First-principles data

formula  space group  case  measured  method  result
monoclinic Y₅HfN₆  #12  -  -  DFT (r2SCAN)  density 6.99 g/cm³; energy above competing phases -14 meV/atom; cohesive energy 6.62 eV/atom; states at Fermi level 0.12 per eV per atom
rhombohedral BaBi₂O₄  #166  (0001)-oriented surface  -  r2SCAN+rVV10  ionization energy 4.68 eV
rhombohedral V₃C₂H  #166  (01-15)-oriented surface  -  DFT (PBEsol)  work function 4.27 eV
tetragonal Nd₂BiO₂  #139  -  -  r2SCAN+rVV10  formation energy -2.88 eV/atom
CaSbS2F  Pca21  -  -  r2SCAN+rVV10  formation energy -1.95 eV/atom
hexagonal Y₄Be₄Al₃Si  #187  -  -  DFT (r2SCAN)  volume 18.9 Å³/atom
BaBi6O  R-3m  -  -  DFT (r2SCAN)  formation energy -0.65 eV/atom
trigonal ordered Hg₀.₅Zn₀.₅Se  #154  -  -  HSE06+D3  volume 22.5 Å³/atom
hexagonal MoTc₂C₂  #194  -  -  time-dependent r2SCAN  main peak of electron energy loss by TDDFT 28.4 eV
trirutile MgTa₂O₆  -  (110)-oriented surface  -  r2SCAN+rVV10  ionization energy 7.96 eV
BaCa2  Fd-3m  -  -  a calculation of the electrons' pair interaction (RPA screening on LDA's bands, with Morel-Anderson retardation)  Coulomb repulsion μ* for phonons of 25 meV 0.10
orthorhombic RbAuS  #63  -  -  DFT (r2SCAN)  net magnetic moment 0.00 μB/atom
hexagonal MgZrTe₂  #194  -  -  r2SCAN+rVV10  volume 24.8 Å³/atom
orthorhombic MgCrVF₆  #31  -  -  DFT (r2SCAN)  largest atomic moment 3.13 μB; magnetisation 0.00 T; lead of parallel spins over the best other order -22 meV per magnetic atom
monoclinic Ca₄Ti₅N₉  #12  -  -  DFT (r2SCAN)  shear modulus 114 GPa; Young's modulus 271 GPa
hexagonal CaB₂O₄  #173  -  CaB2O4 (calciborite, Pccn): density = 2.88 g/cm³  DFT (r2SCAN)  density 3.34 g/cm³; energy above competing phases 29 meV/atom; cohesive energy 6.60 eV/atom